Computed values

## Ti solute at the Σ13 (510)/[001] symmetrical tilt grain boundary of bcc Mo, most stable solute configuration, Γ = 1/0.76 atoms/nm²
r2SCAN results
minimum Ti-Mo distance from the solute: 2.93 angstrom
QTAIM charge of the Ti solute: 1.26 e
volume of the Voronoi polyhedron around the Ti solute: 19.4 Å³